DFT results

orthorhombic NiPtSi2(100) surface [Pmn21], 8.8 Å film by GGA-PBEsol -> density of states N(E) averaged over approximately E_F ± 0.2 eV 0.443 states/eV per atom